Q: What does LAK on r²SCAN geometries give for an In atom (bonded to 5 O; 3.55 Å from the defect) at an O vacancy holding one H (charge -1; as H on metal; the missing O was bonded to 2 In, 1 Ga and 1 Zn; nearest metals In at 2.1 Å, Ga at 2.1 Å, Zn at 2.2 Å, In at 2.3 Å and Zn at 3.3 Å) in amorphous InGaZnO₄ (a-InGaZnO₄) (remark: such values missed their lab check, which had only other elements; a learned potential made the glass; it may ionize in a larger cell; metals trap two of the electrons, and in HSE06 such forms are almost never as stable as charge +1; the sign means little, as η is near 1)?
A: The indium-115 quadrupolar coupling C_Q is 211 MHz.